Simulation summary

PET-OMat-S (machine-learned potential) gives WMo3 (P21/m, #11) a lowest zone-center optical phonon frequency (negative if imaginary) of -101.7 cm^-1.
PBEsol gives Bi4Se3 (R-3m, #166) (at the lattice parameters of Bi4Te3) an average nearest-neighbor distance of 3.002 Å and a mean first-shell distance at the Se site of 3.041 Å.
r²SCAN+SOC predicts that Y2PbC (P63/mmc, #194) has an atomic volume of 22.9 Å3/atom.
vdW-DF2 predicts that Rb4NaH5 (R-3m, #166) (remark: doubtful) has a harmonic mean of the directional hole effective masses of 1.682 m0.
PBEsol predicts that Nb2MoGe2 (P4/mbm) has a formation energy from the elements of -0.36 eV per atom.
r²SCAN gives CaGaAsO (P63mc, #186) (under +1.5% shear between [0001] and [1-100]) a calculated lowest direct bandgap of 2.201 eV.
HSE12 gives CuSnO2 (C2/m, #12) ((010) in-plane biaxial strain of -3%) a calculated VBM–CBM gap of 2.47 eV.
rev-vdW-DF2 gives W3ZrS7Te (P3m1, #156) an atomic volume of 19.7 Å3/atom.
vdW-DF-cx predicts that KGaPbS4 (I-4, #82) (at the lattice parameters of KGaSnS4) has an electron effective mass m* of 0.68 m0.
PBEsol gives Ca3V2O8 (C2/m, #12) an atomic volume of 12.8 Å3/atom.
r²SCAN+rVV10 gives Ge2Mg2SeTe3 (P3m1, #156) an atomic volume of 32.2 Å3/atom.
PBEsol+DMFT predicts that NbTe4 (P4/mcc, #124) (+1.5% (100) biaxial strain, out-of-plane dimension fixed) has a largest persistent d-electron local moment in the paramagnet of 0.103 Bohr magnetons, a largest instantaneous d-shell magnetic moment of 1.746 Bohr magnetons and a mass enhancement factor of 1.068.
PBEsol predicts that ZnBiNO (P4/nmm, #129) (pressurized to 12 GPa) has a threshold energy for strong absorption (10 per micrometer) of 2.017 eV, a R at 589 nm of 43.05 %, a refractive index n (λ = 589 nm) of 4.702, an absorption index k at 589 nm of 0.716, a refractive index n (λ = 193 nm) of 1.919 and an absorption index k at 193 nm of 1.727.
rev-vdW-DF2 gives SnPt4SSe9 (P3m1) a calculated VBM–CBM gap of 0.00 eV.
r²SCAN gives Ni8CuRhAl10 (I4/mmm, #139) ((001) in-plane biaxial strain of +4.5%) a D(E) averaged from about 0.4 eV below to about 0.4 eV above E_F of 0.408 states/eV per atom, an elastic strain energy of 26.89 meV atom⁻¹ and a mean in-plane stress σ_∥ (positive = tensile) of 8.219 GPa.
r²SCAN predicts that CrMoRu6 (P-6m2, #187) (uniaxially strained by +1% along [11-20]) has an atomic volume of 13.6 Å3/atom.